Calculated properties

When Co2PtNiAlSi (I2_12_12_1) (-1.5% biaxial strain in the (100) plane, other dimensions held) is calculated with r2SCAN (remark: without LO-TO splitting), the maximum zone-center phonon frequency (no LO-TO splitting) is 454 cm-1.

When SrAl2HfO6 (R3) is calculated with HISS (remark: without LO-TO splitting), the maximum zone-center phonon frequency (no LO-TO splitting) is 776 cm-1.

We ran r2SCAN on ordered HgSe0.6Te0.4 (Imm2) (remark: without LO-TO splitting) and found that its maximum zone-center phonon frequency (no LO-TO splitting) is 168 cm-1.

When ordered CdS0.2Se0.2Te0.6 (R3m) (-0.8% uniaxial strain along [0001]) is calculated with PET-OMAD-S (machine-learned potential) (remark: without LO-TO splitting), the maximum zone-center phonon frequency (no LO-TO splitting) is 269 cm-1.

When CaAuZn2Si (I4mm) (-3.6% uniaxial strain along [100], other dimensions held) is calculated with HSE06 (remark: without LO-TO splitting), the maximum zone-center phonon frequency (no LO-TO splitting) is 346 cm-1.

When NbV3Ni8 (Immm) is calculated with PBEsol (remark: without LO-TO splitting), the maximum zone-center phonon frequency (no LO-TO splitting) is 288 cm-1.

When Rb2AuI (Cmcm) is calculated with r2SCAN (remark: without LO-TO splitting), the maximum zone-center phonon frequency (no LO-TO splitting) is 100 cm-1.

When AgTlGeF6 (P312) is calculated with SevenNet-l3i5 (machine-learned potential) (remark: without LO-TO splitting), the maximum zone-center phonon frequency (no LO-TO splitting) is 541 cm-1.